[DFT (r2SCAN)] InGaZnO4 in a low-density amorphous state at 5.24 g/cm³, In atom (bonded to 5 O at 2.09 to 2.17 Å), pristine structure from quench run 6 (remark: such values missed their lab check, which had only other elements; a learned potential made the glass): C_Q (e²qQ/h) of ¹¹⁵In = -124 MHz, EFG tensor asymmetry = 0.87